{"compound": "In5MgCa", "space_group": "P4/mmm", "method": "DFT (r2SCAN)", "Ca-3d N(EF) per eV per Ca atom": 0.30, "In-5s N(EF) per eV per In atom": 0.10, "In-5p N(EF) per eV per In atom": 0.33}
{"compound": "Hf2GeSb", "space_group": "P6_3/mmc", "method": "DFT (r2SCAN)", "Hf-5d N(EF) per eV per Hf atom": 0.87, "Ge-4s N(EF) per eV per Ge atom": 0.005, "Ge-4p N(EF) per eV per Ge atom": 0.11, "Sb-5s N(EF) per eV per Sb atom": 0.007, "Sb-5p N(EF) per eV per Sb atom": 0.15}
{"compound": "Au2Ca5Sb", "space_group": "I4/mcm", "method": "DFT (r2SCAN)", "Ca-3d N(EF) per eV per Ca atom": 0.45, "Au-5d N(EF) per eV per Au atom": 0.031, "Sb-5s N(EF) per eV per Sb atom": 0.007, "Sb-5p N(EF) per eV per Sb atom": 0.11}
{"compound": "Ga2AuPd8", "space_group": "C2/m", "method": "DFT (r2SCAN)", "Pd-4d N(EF) per eV per Pd atom": 0.43, "Au-5d N(EF) per eV per Au atom": 0.13, "Ga-4s N(EF) per eV per Ga atom": 0.076, "Ga-4p N(EF) per eV per Ga atom": 0.26}
{"compound": "PtHfY", "space_group": "P4/nmm", "method": "DFT (r2SCAN)", "Y-4d N(EF) per eV per Y atom": 1.25, "Hf-5d N(EF) per eV per Hf atom": 0.76, "Pt-5d N(EF) per eV per Pt atom": 0.15}
{"compound": "RhMnTi4", "space_group": "P4/mmm", "method": "DFT (r2SCAN)", "Ti-3d N(EF) per eV per Ti atom": 0.89, "Mn-3d N(EF) per eV per Mn atom": 1.13, "Rh-4d N(EF) per eV per Rh atom": 0.27}
{"compound": "In2AgLa2", "space_group": "C2/m", "method": "DFT (r2SCAN)", "La-5d N(EF) per eV per La atom": 0.93, "La-4f N(EF) per eV per La atom": 0.10, "Ag-4d N(EF) per eV per Ag atom": 0.065, "In-5s N(EF) per eV per In atom": 0.020, "In-5p N(EF) per eV per In atom": 0.69}
{"compound": "Zn4Cu2Sr3", "space_group": "P-6m2", "method": "DFT (r2SCAN)", "Sr-4d N(EF) per eV per Sr atom": 0.81, "Cu-3d N(EF) per eV per Cu atom": 0.054, "Zn-3d N(EF) per eV per Zn atom": 0.006}
{"compound": "Sc5Ga6Al", "space_group": "Immm", "method": "DFT (r2SCAN)", "Sc-3d N(EF) per eV per Sc atom": 0.70, "Ga-4s N(EF) per eV per Ga atom": 0.031, "Ga-4p N(EF) per eV per Ga atom": 0.24, "Al-3p N(EF) per eV per Al atom": 0.18}
{"compound": "IrSr2O4", "space_group": "I4/mmm", "method": "DFT (r2SCAN)", "Sr-4d N(EF) per eV per Sr atom": 0.039, "Ir-5d N(EF) per eV per Ir atom": 1.21, "O-2p N(EF) per eV per O atom": 0.19}
{"compound": "GaCuPdCa", "space_group": "R3m", "method": "DFT (r2SCAN)", "Ca-3d N(EF) per eV per Ca atom": 0.27, "Pd-4d N(EF) per eV per Pd atom": 0.22, "Cu-3d N(EF) per eV per Cu atom": 0.11, "Ga-4s N(EF) per eV per Ga atom": 0.053, "Ga-4p N(EF) per eV per Ga atom": 0.79}
{"compound": "La4BiSbN", "space_group": "Cmcm", "method": "r2SCAN+rVV10", "N-2p N(EF) per eV per N atom": 0.087}
{"compound": "Zn6Pt2Mg", "space_group": "C2/m", "method": "DFT (r2SCAN)", "Pt-5d N(EF) per eV per Pt atom": 0.13, "Zn-3d N(EF) per eV per Zn atom": 0.005}
{"compound": "Y3NbCo8", "space_group": "R3m", "method": "DFT (r2SCAN)", "Y-4d N(EF) per eV per Y atom": 0.33, "Nb-4d N(EF) per eV per Nb atom": 1.01, "Co-3d N(EF) per eV per Co atom": 0.85}
{"compound": "InAu6", "space_group": "R-3", "method": "DFT (r2SCAN)", "Au-5d N(EF) per eV per Au atom": 0.096, "In-5s N(EF) per eV per In atom": 0.15, "In-5p N(EF) per eV per In atom": 0.40}
{"compound": "Fe2CaSi3", "space_group": "Cmcm", "method": "DFT (r2SCAN)", "Ca-3d N(EF) per eV per Ca atom": 0.13, "Fe-3d N(EF) per eV per Fe atom": 0.42, "Si-3p N(EF) per eV per Si atom": 0.095}
{"compound": "Co3Ti2Ge2", "space_group": "R3m", "method": "DFT (r2SCAN)", "Ti-3d N(EF) per eV per Ti atom": 0.48, "Co-3d N(EF) per eV per Co atom": 0.65, "Ge-4s N(EF) per eV per Ge atom": 0.013, "Ge-4p N(EF) per eV per Ge atom": 0.29}
{"compound": "Ga3Rh2La2", "space_group": "C2/m", "method": "DFT (r2SCAN)", "La-5d N(EF) per eV per La atom": 0.74, "La-4f N(EF) per eV per La atom": 0.090, "Rh-4d N(EF) per eV per Rh atom": 0.46, "Ga-4s N(EF) per eV per Ga atom": 0.048, "Ga-4p N(EF) per eV per Ga atom": 0.40}
{"compound": "ZnFe3V2", "space_group": "P4/mmm", "method": "DFT (r2SCAN)", "V-3d N(EF) per eV per V atom": 0.49, "Fe-3d N(EF) per eV per Fe atom": 0.80, "Zn-3d N(EF) per eV per Zn atom": 0.019}
{"compound": "AuPd4S", "space_group": "C2/c", "method": "DFT (r2SCAN)", "Pd-4d N(EF) per eV per Pd atom": 0.44, "Au-5d N(EF) per eV per Au atom": 0.15, "S-3p N(EF) per eV per S atom": 0.59}
{"compound": "Sc5NS4", "space_group": "I4/mmm", "method": "DFT (r2SCAN)", "Sc-3d N(EF) per eV per Sc atom": 0.68, "N-2p N(EF) per eV per N atom": 0.042, "S-3p N(EF) per eV per S atom": 0.066}
{"compound": "Ga2Fe2ScC", "space_group": "P4/mmm", "method": "DFT (r2SCAN)", "Sc-3d N(EF) per eV per Sc atom": 0.91, "Fe-3d N(EF) per eV per Fe atom": 0.88, "Ga-4s N(EF) per eV per Ga atom": 0.021, "Ga-4p N(EF) per eV per Ga atom": 0.19, "C-2p N(EF) per eV per C atom": 0.12}
{"compound": "AlPt5Pd2", "space_group": "Pbam", "method": "DFT (r2SCAN)", "Pd-4d N(EF) per eV per Pd atom": 1.28, "Pt-5d N(EF) per eV per Pt atom": 1.19, "Al-3p N(EF) per eV per Al atom": 0.12}
{"compound": "Ga2AgMgSr", "space_group": "Imm2", "method": "DFT (r2SCAN)", "Sr-4d N(EF) per eV per Sr atom": 0.57, "Ag-4d N(EF) per eV per Ag atom": 0.048, "Ga-4s N(EF) per eV per Ga atom": 0.038, "Ga-4p N(EF) per eV per Ga atom": 0.50}
{"compound": "Pd2LaSi", "space_group": "Cmcm", "method": "DFT (r2SCAN)", "La-5d N(EF) per eV per La atom": 0.67, "La-4f N(EF) per eV per La atom": 0.096, "Pd-4d N(EF) per eV per Pd atom": 0.24, "Si-3p N(EF) per eV per Si atom": 0.52}
{"compound": "Hf2Ni3Ag", "space_group": "P4mm", "method": "DFT (r2SCAN)", "Hf-5d N(EF) per eV per Hf atom": 0.40, "Ni-3d N(EF) per eV per Ni atom": 0.28, "Ag-4d N(EF) per eV per Ag atom": 0.022}
{"compound": "Ga4AuPd", "space_group": "I4_1/amd", "method": "DFT (r2SCAN)", "Pd-4d N(EF) per eV per Pd atom": 0.18, "Au-5d N(EF) per eV per Au atom": 0.085, "Ga-4s N(EF) per eV per Ga atom": 0.11, "Ga-4p N(EF) per eV per Ga atom": 0.32}
{"compound": "La2Ge2Bi", "space_group": "P4/mbm", "method": "r2SCAN+rVV10", "La-5d N(EF) per eV per La atom": 0.47, "La-4f N(EF) per eV per La atom": 0.11, "Ge-4s N(EF) per eV per Ge atom": 0.030, "Ge-4p N(EF) per eV per Ge atom": 0.25, "Bi-6s N(EF) per eV per Bi atom": 0.024, "Bi-6p N(EF) per eV per Bi atom": 0.40}
{"compound": "SnGa2Ir2RhY3", "space_group": "Amm2", "method": "DFT (r2SCAN)", "Y-4d N(EF) per eV per Y atom": 0.58, "Rh-4d N(EF) per eV per Rh atom": 0.40, "Ir-5d N(EF) per eV per Ir atom": 0.38, "Ga-4s N(EF) per eV per Ga atom": 0.030, "Ga-4p N(EF) per eV per Ga atom": 0.47, "Sn-5s N(EF) per eV per Sn atom": 0.033}
{"compound": "PtFe3As4", "space_group": "Pm", "method": "DFT (r2SCAN)", "Fe-3d N(EF) per eV per Fe atom": 0.72, "Pt-5d N(EF) per eV per Pt atom": 0.19, "As-4s N(EF) per eV per As atom": 0.039, "As-4p N(EF) per eV per As atom": 0.20}
{"compound": "AlPtSe4", "space_group": "P2/m", "method": "r2SCAN+rVV10", "Pt-5d N(EF) per eV per Pt atom": 0.059, "Al-3p N(EF) per eV per Al atom": 0.027, "Se-4p N(EF) per eV per Se atom": 0.22}
{"compound": "Zn4Pd3Ni", "space_group": "I4/mmm", "method": "DFT (r2SCAN)", "Ni-3d N(EF) per eV per Ni atom": 0.55, "Pd-4d N(EF) per eV per Pd atom": 0.18, "Zn-3d N(EF) per eV per Zn atom": 0.007}